DFT results

LAK ΔSCF on r²SCAN geometries gives an O atom (of a hydroxyl; neighbours Ga at 1.97 Å (which has 4 O), In at 2.24 Å (5 O), Zn at 2.31 Å (5 O); H at 0.966 Å; 0.97 Å from the defect) at interstitial H (charge +1; as a hydroxyl; nearest metals Ga at 2.4 Å, In at 2.6 Å, Zn at 2.8 Å, Ga at 3.2 Å and Zn at 3.3 Å) in a-InGaZnO₄ at a low density of 4.75 g/cm³ (remark: a learned potential made the glass; without the cell's charged background, about 0.2 eV higher per unit of positive charge) a core-electron binding energy shift ΔCEBE of O 1s from the O mean in the defect-free film of 2.04 eV.